3C-SiC [F-43m], -2.4% uniaxial strain along [110] by EDIP (force field) -> energy relative to the unstrained cell 7.472 meV/atom, uniaxial stress, positive in tension -9.683 GPa
K2PdBr4 (dipotassium tetrabromopalladate) [No. 123], +3% uniaxial strain along [001], other dimensions held by SCAN -> energy relative to the unstrained cell 1.629 meV/atom, uniaxial stress, positive in tension 0.596 GPa
wurtzite aluminium nitride, -1% biaxial strain in the (0001) plane by MEAM (force field) -> energy relative to the unstrained cell 2.386 meV/atom, mean in-plane stress, positive in tension -3.731 GPa
Al2InN3 [No. 156], -3% biaxial strain in the (0001) plane by PET-MAD-S 1.6 (machine-learned potential) -> energy relative to the unstrained cell 28.03 meV/atom, mean in-plane stress, positive in tension -12.98 GPa
RbN3 (rubidium azide) [No. 123], -1.5% biaxial strain in the (100) plane by PBEsol -> energy relative to the unstrained cell 1.840 meV/atom, mean in-plane stress, positive in tension -0.913 GPa
Li2O [Fm-3m], -3% biaxial strain in the (001) plane, other dimensions held by PET-OMAD-S (machine-learned potential) -> energy relative to the unstrained cell 10.71 meV/atom, mean in-plane stress, positive in tension -7.673 GPa
Sr2NH (strontium nitride hydride) [No. 166], +2.4% uniaxial strain along [11-20] by vdW-DF-cx -> energy relative to the unstrained cell 3.381 meV/atom, uniaxial stress, positive in tension 2.289 GPa
antifluorite disodium sulfide [No. 225], +2% biaxial strain in the (001) plane, other dimensions held by vdW-DF -> energy relative to the unstrained cell 3.882 meV/atom, mean in-plane stress, positive in tension 1.213 GPa
AlB2-type zirconium boride, +0.8% uniaxial strain along [11-20] by PET-MAD-S 1.6 (machine-learned potential) -> energy relative to the unstrained cell 0.793 meV/atom, uniaxial stress, positive in tension 3.061 GPa
antifluorite Li2Se [Fm-3m], +2% uniaxial strain along [111], other dimensions held by PET-MAD-S 1.6 (machine-learned potential) -> energy relative to the unstrained cell 1.643 meV/atom, uniaxial stress, positive in tension 1.402 GPa
ordered Si0.5Sn0.5 [No. 187], +2.25% biaxial strain in the (0001) plane, other dimensions held by MS2 -> energy relative to the unstrained cell 13.51 meV/atom, mean in-plane stress, positive in tension 3.410 GPa
Ga (elemental gallium) [No. 64], +3.6% shear strain between [010] and [001] by SevenNet-l3i5 (machine-learned potential) -> energy relative to the unstrained cell 0.904 meV/atom, shear stress 0.388 GPa
3R-silver indium oxide, -0.5% biaxial strain in the (0001) plane by PET-MAD-S 1.6+D3(BJ) (machine-learned potential) -> energy relative to the unstrained cell 0.460 meV/atom, mean in-plane stress, positive in tension -1.026 GPa
fluorite cerium(IV) oxide, -0.75% biaxial strain in the (001) plane by MS2 -> energy relative to the unstrained cell 2.203 meV/atom, mean in-plane stress, positive in tension -3.124 GPa
B3N2P [I-4m2], -1% biaxial strain in the (100) plane by MACE-MPA-0+D3(BJ) (machine-learned potential) -> energy relative to the unstrained cell 2.134 meV/atom, mean in-plane stress, positive in tension -4.612 GPa
ordered Si0.5Ge0.5 [No. 187], +2.4% biaxial strain in the (0001) plane by MS2 -> energy relative to the unstrained cell 16.20 meV/atom, mean in-plane stress, positive in tension 4.850 GPa